Simulation summary

## europium silver molybdenum oxide (EuAgMo2O8) (#82), 151Eu Mössbauer parameters
r2SCAN results
isomer shift (IS) at the Eu site relative to EuF3: -0.5 mm/s